Crystal; System; Functional; Remark; CTL (+3/+2) referenced to the VBM of single-layer MoS2 [eV]; CTL (+2/+1) referenced to the VBM of single-layer MoS2 [eV]
an O vacancy with 2 N in place of 2 O beside it near the interface of amorphous HfO2 on monolayer MoS2; 1.1 Å into the amorphous HfO2 from interface 1; r2SCAN+rVV10; "one site in one model; one charge is only metastable; involves a charge at which two N have bonded as N2 or its anion; the defect moves or rebonds away from this site; includes a wider rearrangement of the stack; the same calculation in HSE06 missed its lab check"; 2.02; 1.85